Simulation summary

Compound; Space group; System; Theory; Result
MnNi2Zn4; R-3m; -; PBEsol+DMFT; "largest long-lived d-shell local moment in the paramagnetic state 3.336 μ_B; largest unscreened (instantaneous) d-shell local moment 3.497 μ_B"
MgTe; Fm-3m; +1% biaxial strain in the (001) plane; DFT (LDA); "energy difference ΔE with respect to the unstrained lattice 1.568 meV per atom; mean in-plane normal stress in the tension-positive convention 1.126 GPa"
ZrSeS; P2/m; -; r2SCAN+D3(BJ); average nearest-neighbor distance at the 6-coordinate Zr site 2.626 angstrom
WPdPt; Cmcm; +1.2% biaxial strain in the (100) plane; DFT-PBEsol; volume 15.0 A^3/atom